{"compound": "ZrVSn", "space_group": "I4/mmm", "method": "DFT-HSE06", "K0 [GPa]": 136}
{"compound": "Eu2Bi3 intermetallic", "space_group": "Immm, #71", "method": "DFT-PBEsol", "K0 [GPa]": 43}
{"compound": "zirconium tantalum niobium oxide Zr2TaNb5O12", "space_group": "P1, #1", "method": "DFT-PBEsol", "K0 [GPa]": 144}
{"compound": "Sc3Pd2Au intermetallic", "space_group": "P4/mmm, #123", "method": "DFT-HSE06", "K0 [GPa]": 116}
{"compound": "BeZnS2", "space_group": "I-42d", "method": "DFT-PBEsol", "K0 [GPa]": 88}
{"compound": "HfZrPd2Cu2Al2", "space_group": "P-4m2", "method": "DFT-PBEsol", "K0 [GPa]": 157}
{"compound": "ordered KBr0.2I0.8", "space_group": "I4/mmm, #139", "method": "DFT-PBEsol", "K0 [GPa]": 13}
{"compound": "ZrCoPtZn", "space_group": "F-43m", "method": "DFT-HSE06", "K0 [GPa]": 153}